Crystal; Space group; System; Method; Result
MnCoCdSe₄; Imma; -; r2SCAN meta-GGA; net moment 0.57 μB/atom
Co₄Fe₃B; Cmcm; -; GGA-PBE; net moment 1.67 μB/atom
TiIrP; P63mc; -; r2SCAN meta-GGA; energy of formation -0.92 eV/atom
perovskite PdRbF₃; -; double counting: following, kelvin: 600; PBEsol+DMFT at 600 K; magnetic ions' share of the states at the poorer edge of the gap by DMFT, taken as 0 if there is no gap or a wide band sets it 79 %
MgHfO3; R3c; -; r2SCAN0; "calculated least direct gap 8.19 eV; density 7.44 g/cm³; energy above competing phases 38 meV/atom"
Yb₂SiO₄; C2/m; -; r2SCAN meta-GGA; volume 12.5 Å³/atom
PbSn2F6; P-1; -; r2SCAN+rVV10; energy of formation -2.47 eV/atom
HfOs2B; Pnma; -; r2SCAN meta-GGA; net moment 0.00 μB/atom